DFT (r2SCAN) gives lead substituting for tin (site 3 of 6) in Sn6SiGe7 (R3m, rhombohedral) (Pb doping level: 5.56%) a lattice constant a of 4.283 Å, a lattice constant c of 73.80 Å, a mean distance from the doped site to its 4 nearest neighbours of 2.745 Å and a change in volume per atom of 0.505 %.
hybrid DFT (HSE06) predicts that ordered ZnS0.375Se0.625 (R3m, rhombohedral) has a lattice constant a of 3.958 Å and a lattice constant c of 77.58 Å.
DFT (r2SCAN) predicts that ruthenium substituting for germanium in ilmenite-type MgGeO3 (R-3, rhombohedral) (1 out of 8) has a lattice constant a of 4.976 Å, a lattice constant c of 13.73 Å, a mean distance from the doped site to its 6 nearest neighbours of 1.992 Å and a change in volume per atom of 1.286 %.
DFT (r2SCAN) gives bismuth substituting for tin in PtSn2ZrS8 (C2/m, monoclinic) (1 out of 4) a lattice constant a of 12.57 Å, a lattice constant b of 7.496 Å, a lattice constant c of 7.147 Å, a mean distance from the doped site to its 6 nearest neighbours of 2.713 Å and a change in volume per atom of 2.326 %.
DFT (PBEsol) gives Ni6Co3Cu5 (Cm, monoclinic) a lattice constant a of 20.58 Å, a lattice constant b of 2.465 Å, a lattice constant c of 5.936 Å, a density of 9.374 g/cm³, a mean distance to the nearest neighbour of 2.429 Å and a β of the conventional cell of 95.01 °.
DFT (r2SCAN) gives arsenic substituting for germanium (site 1 of 6) in Ge11Si (C2, monoclinic) (1 out of 44) a lattice constant a of 12.70 Å, a lattice constant b of 5.668 Å, a lattice constant c of 8.013 Å, a mean distance from the doped site to its 4 nearest neighbours of 2.511 Å and a change in volume per atom of 1.104 %.
DFT (r2SCAN) gives nitrogen substituting for oxygen (site 1 of 3) in Al3Ga2O8 (C2/m, monoclinic) (1 out of 16) a lattice constant a of 9.858 Å, a lattice constant b of 5.735 Å, a lattice constant c of 4.865 Å, a mean distance from the doped site to its 4 nearest neighbours of 1.988 Å and a change in volume per atom of 1.137 %.
DFT (PBEsol) gives iron substituting for platinum (next to 3 Mg, 5 Pd and 4 Pt) in Pd2Pt3Mg2 (C2/m, monoclinic) (1 out of 12) a lattice constant a of 8.547 Å, a lattice constant b of 3.987 Å, a lattice constant c of 6.274 Å, a mean distance from the doped site to its 12 nearest neighbours of 2.733 Å and a change in volume per atom of -0.606 %.
DFT (r2SCAN) gives AlIn4N3P2 (R3m, rhombohedral) a lattice constant a of 3.676 Å and a lattice constant c of 46.37 Å.
r2SCAN+D3(BJ) gives antimony substituting for selenium in BSeS (P-1, triclinic) (1 out of 12) a lattice constant a of 4.100 Å, a lattice constant b of 5.730 Å, a lattice constant c of 6.329 Å, a mean distance from the doped site to its nearest neighbour of 2.210 Å and a change in volume per atom of 1.170 %.
DFT (r2SCAN) gives Ga5InMg6 (C2/m, monoclinic) a lattice constant a of 9.246 Å, a lattice constant b of 12.88 Å and a lattice constant c of 4.322 Å.
DFT (r2SCAN) predicts that cadmium substituting for indium (4-fold site) in In4ZnMgO8 (R3m, rhombohedral) (Cd doping level: 12.5%) has a lattice constant a of 6.360 Å, a lattice constant c of 15.24 Å, a mean distance from the doped site to its 4 nearest neighbours of 2.156 Å and a change in volume per atom of 0.871 %.
hybrid DFT (HSE06) gives chlorine substituting for iodine in KHBrI (Pm, monoclinic) (1 out of 8) a lattice constant a of 4.884 Å, a lattice constant b of 4.688 Å, a lattice constant c of 6.991 Å, a mean distance from the doped site to its nearest neighbour of 1.833 Å and a change in volume per atom of -3.292 %.
r2SCAN+rVV10 gives MnPt3O8 (R-3m) (remark: not the ground state) a lattice constant a of 6.108 Å, a lattice constant c of 12.78 Å, a density of 9.267 g/cm³, a mean distance to the nearest neighbour of 1.965 Å and a mean spacing of the layers of 4.260 Å.
DFT (r2SCAN) gives tellurium substituting for phosphorus (site 2 of 4) in In7P4AsSb2 (Cm, monoclinic) (1 out of 12) a lattice constant a of 18.92 Å, a lattice constant b of 4.373 Å, a lattice constant c of 10.67 Å, a mean distance from the doped site to its 4 nearest neighbours of 2.915 Å and a change in volume per atom of 2.509 %.
DFT (PBEsol) gives copper substituting for cobalt (site 1 of 2) in CoMg (Fd-3m, cubic) (1 out of 12) a lattice constant a of 11.23 Å, a mean distance from the doped site to its 6 nearest neighbours of 2.430 Å and a change in volume per atom of 0.809 %.